With LDA, we obtain for tetragonal In$_5$P$_4$As (space group I$\bar{4}$m2, no. 119) a C$_{13}$ of 54.20 GPa, a C$_{33}$ of 96.75 GPa, a C$_{44}$ of 43.25 GPa, a Poisson's ratio (Voigt–Reuss–Hill average) of 0.294, an estimated Vickers hardness (empirical correlation) of 4.939 GPa and a longitudinal wave speed c$_L$ in a polycrystal of 4.712 km s⁻¹.

Calculations on kesterite Ag$_2$ZnSiS$_4$ with PBEsol yield a C$_{13}$ of 63.62 GPa, a C$_{33}$ of 86.28 GPa, a C$_{44}$ of 24.80 GPa, a Poisson's ratio (Voigt–Reuss–Hill average) of 0.369, a longitudinal wave speed c$_L$ in a polycrystal of 4.756 km s⁻¹ and a S-wave velocity of the polycrystalline material of 2.163 km s⁻¹.

Calculations on rhombohedral ZrSn$_2$N$_4$ (space group R3m, no. 160) with PBEsol yield a C$_{13}$ of 118.0 GPa, a C$_{33}$ of 307.4 GPa, a C$_{44}$ of 72.80 GPa, a Poisson's ratio (Voigt–Reuss–Hill average) of 0.307, a longitudinal wave speed c$_L$ in a polycrystal of 6.577 km s⁻¹ and a S-wave velocity of the polycrystalline material of 3.470 km s⁻¹.

Calculations on tetragonal TiNbWAl (space group P4mm, no. 99) with HISS+SOC yield a C$_{13}$ of 124.0 GPa, a C$_{33}$ of 274.8 GPa, a C$_{44}$ of 88.95 GPa, a Poisson's ratio (Voigt–Reuss–Hill average) of 0.299, a longitudinal wave speed c$_L$ in a polycrystal of 5.766 km s⁻¹ and a S-wave velocity of the polycrystalline material of 3.087 km s⁻¹.

With LDA, we obtain for tetragonal KGaO$_2$ (space group I$\bar{4}$2d, no. 122) a C$_{13}$ of 56.40 GPa, a C$_{33}$ of 70.77 GPa, a C$_{44}$ of 37.79 GPa, a Poisson's ratio (Voigt–Reuss–Hill average) of 0.328, a longitudinal wave speed c$_L$ in a polycrystal of 5.282 km s⁻¹ and a S-wave velocity of the polycrystalline material of 2.672 km s⁻¹.

With PBEsol, we obtain for rhombohedral InGa$_3$AlN$_5$ (space group R3m, no. 160) a C$_{13}$ of 87.90 GPa, a C$_{33}$ of 374.4 GPa, a C$_{44}$ of 73.82 GPa, a Poisson's ratio (Voigt–Reuss–Hill average) of 0.282, an estimated Vickers hardness (empirical correlation) of 13.54 GPa and a longitudinal wave speed c$_L$ in a polycrystal of 7.108 km s⁻¹.

Calculations on tetragonal W$_2$SiP (space group P4mm, no. 99) with PBEsol yield a C$_{13}$ of 149.4 GPa, a C$_{33}$ of 469.4 GPa, a C$_{44}$ of 180.7 GPa, a Drude ħω_p (rms average over x, y and z) of 5.145 eV, a bare in-plane plasma frequency ω$_p$,ab of 4.995 eV and a free-carrier plasma energy in the c direction of 5.433 eV.

With PBEsol, we obtain for tetragonal AuSn$_2$In (space group P4/mmm, no. 123) a C$_{13}$ of 66.96 GPa, a C$_{33}$ of 72.96 GPa, a C$_{44}$ of 14.45 GPa, a Poisson's ratio (Voigt–Reuss–Hill average) of 0.451, a longitudinal wave speed c$_L$ in a polycrystal of 2.836 km s⁻¹ and a S-wave velocity of the polycrystalline material of 0.848 km s⁻¹.

Calculations on rhombohedral Zr$_2$CO (space group R3m, no. 160) with PBEsol yield a C$_{13}$ of 113.5 GPa, a C$_{33}$ of 433.9 GPa, a C$_{44}$ of 84.94 GPa, a Drude ħω_p (rms average over x, y and z) of 2.617 eV, a bare in-plane plasma frequency ω$_p$,ab of 2.857 eV and a free-carrier plasma energy in the c direction of 2.052 eV.

Calculations on Zn3SeTe2 (space group P63mc) with SOGGA yield a C$_{13}$ of 31.63 GPa, a C$_{33}$ of 107.1 GPa, a C$_{44}$ of 19.84 GPa, a Poisson's ratio (Voigt–Reuss–Hill average) of 0.309, a longitudinal wave speed c$_L$ in a polycrystal of 3.905 km s⁻¹ and a S-wave velocity of the polycrystalline material of 2.055 km s⁻¹.

With PBEsol, we obtain for RbLi2ScSb2 (space group P-3m1) a C$_{13}$ of 11.83 GPa, a C$_{33}$ of 41.15 GPa, a C$_{44}$ of 14.99 GPa, a Poisson's ratio (Voigt–Reuss–Hill average) of 0.221, a longitudinal wave speed c$_L$ in a polycrystal of 3.701 km s⁻¹ and a S-wave velocity of the polycrystalline material of 2.215 km s⁻¹.

Calculations on Ca3SSe2 (space group P-3m1) with PBEsol yield a C$_{13}$ of 35.58 GPa, a C$_{33}$ of 93.66 GPa, a C$_{44}$ of 44.56 GPa, a Poisson's ratio (Voigt–Reuss–Hill average) of 0.226, a longitudinal wave speed c$_L$ in a polycrystal of 5.434 km s⁻¹ and a S-wave velocity of the polycrystalline material of 3.232 km s⁻¹.

Calculations on Li2BaSiS4 (space group I-42m) with PBEsol yield a C$_{13}$ of 29.66 GPa, a C$_{33}$ of 60.55 GPa, a C$_{44}$ of 21.83 GPa, a Poisson's ratio (Voigt–Reuss–Hill average) of 0.280, a longitudinal wave speed c$_L$ in a polycrystal of 5.028 km s⁻¹ and a S-wave velocity of the polycrystalline material of 2.779 km s⁻¹.

With PBEsol, we obtain for ScBiS3 (space group R3c) a C$_{13}$ of 49.66 GPa, a C$_{33}$ of 82.06 GPa, a C$_{44}$ of 31.00 GPa, a Poisson's ratio (Voigt–Reuss–Hill average) of 0.334, a longitudinal wave speed c$_L$ in a polycrystal of 4.480 km s⁻¹ and a S-wave velocity of the polycrystalline material of 2.239 km s⁻¹.

With HISS+SOC, we obtain for trigonal SrAg$_2$S$_2$ (space group P$\bar{3}$m1, no. 164) a C$_{13}$ of 39.67 GPa, a C$_{33}$ of 96.32 GPa, a C$_{44}$ of 27.53 GPa, a Poisson's ratio (Voigt–Reuss–Hill average) of 0.293, a longitudinal wave speed c$_L$ in a polycrystal of 4.238 km s⁻¹ and a S-wave velocity of the polycrystalline material of 2.292 km s⁻¹.

Calculations on rhombohedral Pb$_2$HfTiO$_6$ (space group R3, no. 146) with PBEsol yield a C$_{13}$ of 19.54 GPa, a C$_{33}$ of 13.21 GPa, a C$_{44}$ of 16.39 GPa, a Poisson's ratio (Voigt–Reuss–Hill average) of 0.238, a longitudinal wave speed c$_L$ in a polycrystal of 3.019 km s⁻¹ and a S-wave velocity of the polycrystalline material of 1.770 km s⁻¹.

Calculations on B4CO4 (space group I-4) with HISS yield a C$_{13}$ of 149.2 GPa, a C$_{33}$ of 517.0 GPa, a C$_{44}$ of 310.8 GPa, a Poisson's ratio (Voigt–Reuss–Hill average) of 0.160, a longitudinal wave speed c$_L$ in a polycrystal of 13.54 km s⁻¹ and a S-wave velocity of the polycrystalline material of 8.613 km s⁻¹.

With BEEF-vdW, we obtain for NbAu (space group P4/mmm) a C$_{13}$ of 145.3 GPa, a C$_{33}$ of 237.4 GPa, a C$_{44}$ of 109.0 GPa, a Poisson's ratio (Voigt–Reuss–Hill average) of 0.328, a longitudinal wave speed c$_L$ in a polycrystal of 4.341 km s⁻¹ and a S-wave velocity of the polycrystalline material of 2.197 km s⁻¹.

With LDA, we obtain for ScAgSe2 (space group P-421m) a C$_{13}$ of 62.37 GPa, a C$_{33}$ of 95.44 GPa, a C$_{44}$ of 43.56 GPa, a Poisson's ratio (Voigt–Reuss–Hill average) of 0.301, a longitudinal wave speed c$_L$ in a polycrystal of 4.345 km s⁻¹ and a S-wave velocity of the polycrystalline material of 2.320 km s⁻¹.

Calculations on tetragonal Sr$_2$TiO$_3$F$_2$ (space group P4/nmm, no. 129) with PBEsol yield a C$_{13}$ of 74.14 GPa, a C$_{33}$ of 111.7 GPa, a C$_{44}$ of 36.34 GPa, a Poisson's ratio (Voigt–Reuss–Hill average) of 0.312, a longitudinal wave speed c$_L$ in a polycrystal of 5.734 km s⁻¹ and a S-wave velocity of the polycrystalline material of 2.995 km s⁻¹.

With PBEsol, we obtain for rhombohedral Mg$_2$CdZn$_2$Se$_5$ (space group R3m, no. 160) a C$_{13}$ of 36.69 GPa, a C$_{33}$ of 92.83 GPa, a C$_{44}$ of 14.60 GPa, a Poisson's ratio (Voigt–Reuss–Hill average) of 0.348, a longitudinal wave speed c$_L$ in a polycrystal of 4.133 km s⁻¹ and a S-wave velocity of the polycrystalline material of 1.993 km s⁻¹.

Calculations on rhombohedral Cd$_6$ZnSe$_7$ (space group R3m, no. 160) with PBEsol yield a C$_{13}$ of 37.81 GPa, a C$_{33}$ of 88.06 GPa, a C$_{44}$ of 14.19 GPa, a Poisson's ratio (Voigt–Reuss–Hill average) of 0.360, a longitudinal wave speed c$_L$ in a polycrystal of 3.652 km s⁻¹ and a S-wave velocity of the polycrystalline material of 1.707 km s⁻¹.

With PBEsol, we obtain for tetragonal NaAg$_4$Br$_5$ (space group I4/mmm, no. 139) a C$_{13}$ of 32.35 GPa, a C$_{33}$ of 71.89 GPa, a C$_{44}$ of 7.69 GPa, a Poisson's ratio (Voigt–Reuss–Hill average) of 0.384, a longitudinal wave speed c$_L$ in a polycrystal of 3.117 km s⁻¹ and a S-wave velocity of the polycrystalline material of 1.353 km s⁻¹.

Calculations on tetragonal LaLu$_2$Zn (space group P4mm, no. 99) with PBEsol yield a C$_{13}$ of 39.36 GPa, a C$_{33}$ of 67.27 GPa, a C$_{44}$ of 38.93 GPa, a Drude ħω_p (rms average over x, y and z) of 3.361 eV, a bare in-plane plasma frequency ω$_p$,ab of 3.722 eV and a free-carrier plasma energy in the c direction of 2.488 eV.

With PBEsol, we obtain for tetragonal BaSrCa$_2$Bi$_2$O (space group I4mm, no. 107) a C$_{13}$ of 21.58 GPa, a C$_{33}$ of 59.74 GPa, a C$_{44}$ of 20.42 GPa, a Poisson's ratio (Voigt–Reuss–Hill average) of 0.232, a longitudinal wave speed c$_L$ in a polycrystal of 3.567 km s⁻¹ and a S-wave velocity of the polycrystalline material of 2.106 km s⁻¹.

Calculations on MnFe2Pd3 (space group P4/mmm) with r2SCAN (remark: not the ground state) yield a C$_{13}$ of 140.7 GPa, a C$_{33}$ of 231.6 GPa, a C$_{44}$ of 88.73 GPa, a largest local magnetic moment (spin contribution) of 4.156 μB, a Poisson's ratio (Voigt–Reuss–Hill average) of 0.321 and a longitudinal wave speed c$_L$ in a polycrystal of 5.141 km s⁻¹.

With PBEsol, we obtain for tetragonal Ni$_5$Cd (space group P4/mmm, no. 123) a C$_{13}$ of 171.9 GPa, a C$_{33}$ of 212.0 GPa, a C$_{44}$ of 112.6 GPa, a largest local magnetic moment (spin contribution) of 0.640 μB, a Poisson's ratio (Voigt–Reuss–Hill average) of 0.343 and a longitudinal wave speed c$_L$ in a polycrystal of 5.331 km s⁻¹.

Calculations on tetragonal TaIrRhZn (space group I$\bar{4}$m2, no. 119) with PBEsol yield a C$_{13}$ of 228.3 GPa, a C$_{33}$ of 359.3 GPa, a C$_{44}$ of 128.8 GPa, a Drude ħω_p (rms average over x, y and z) of 5.326 eV, a bare in-plane plasma frequency ω$_p$,ab of 3.053 eV and a free-carrier plasma energy in the c direction of 8.151 eV.

With HSE06, we obtain for hexagonal Ti$_3$Ir$_2$CoAl$_3$ (space group P$\bar{6}$2m, no. 189) a C$_{13}$ of 108.2 GPa, a C$_{33}$ of 301.6 GPa, a C$_{44}$ of 101.6 GPa, a largest local magnetic moment (spin contribution) of 1.080 μB, a Poisson's ratio (Voigt–Reuss–Hill average) of 0.281 and a longitudinal wave speed c$_L$ in a polycrystal of 6.046 km s⁻¹.

Calculations on HfRh2Cu (space group P4/mmm) with HSE06 yield a C$_{13}$ of 167.4 GPa, a C$_{33}$ of 294.4 GPa, a C$_{44}$ of 111.2 GPa, a Poisson's ratio (Voigt–Reuss–Hill average) of 0.303, a longitudinal wave speed c$_L$ in a polycrystal of 5.062 km s⁻¹ and a S-wave velocity of the polycrystalline material of 2.692 km s⁻¹.

Calculations on Mn2Hg2SeTe3 (space group P3m1) with PBEsol (remark: not the ground state) yield a C$_{13}$ of 32.63 GPa, a C$_{33}$ of 66.23 GPa, a C$_{44}$ of 9.84 GPa, a largest local magnetic moment (spin contribution) of 4.390 μB, a Poisson's ratio (Voigt–Reuss–Hill average) of 0.380 and a longitudinal wave speed c$_L$ in a polycrystal of 2.992 km s⁻¹.

Calculations on trigonal MgZn$_2$Se$_3$ (space group P3m1, no. 156) with PBEsol yield a C$_{13}$ of 37.51 GPa, a C$_{33}$ of 104.7 GPa, a C$_{44}$ of 17.52 GPa, a Poisson's ratio (Voigt–Reuss–Hill average) of 0.334, a longitudinal wave speed c$_L$ in a polycrystal of 4.377 km s⁻¹ and a S-wave velocity of the polycrystalline material of 2.187 km s⁻¹.